Simulation summary

PBE+D3(BJ) predicts that SbI3Cl2F6 (P-1) (remark: doubtful: the cell and its end members may not have kept one structure) has an energy relative to the composition-weighted average of SbI3Cl8 and SbI3F8 in their P-1 forms of 31.70 meV atom⁻¹.